Computed values

According to DFT-r2SCAN, La4Cu3Ge in Pmm2 (+1.6% biaxial strain in the (001) plane) has a volume per atom of 25.5 A^3/atom.
At the DFT-HSE06 level, Cs3Ga3Sb2AsH3 in R3, No. 146 shows a volume per atom of 27.2 A^3/atom.